DFT results

## PtS (P42/m)
r2SCAN+D4 results
net spin moment: 0.00 μ_B/atom

## RbTl2BS3 (P21/m)
r2SCAN+rVV10 results
D_calc: 5.54 g cm⁻³
cohesive energy: 3.78 eV atom⁻¹

## PaNS (P4/nmm)
r2SCAN+D4 results
formation energy: -2.17 eV atom⁻¹

## PbGeBr2Cl2 (P1)
r²SCAN results
electronic contribution to the dielectric constant: 4.46

## KCaBiF₆ (No. 174)
r²SCAN results
formation energy: -3.26 eV atom⁻¹

## ReAlSi (Pnma)
r²SCAN results
computed Eg (direct): 0.62 eV

## CsCl-type LiAu (No. 221)
r²SCAN results
solar absorptance of a flat surface: 20 %
plasmonic figure of merit −ε′/ε″ at 633 nm: 1.58
reflectance at 633 nm: 82 %
luminous transmittance in daylight (10 nm film): 27 %
difference in reflectivity between polarization directions at a wavelength of 633 nm: 0 points
Ep,mid/Ep,max of the three principal plasma energies: 1

## Sc4B3C (Cmcm)
r²SCAN results
cell volume per atom: 13.4 Å^3/atom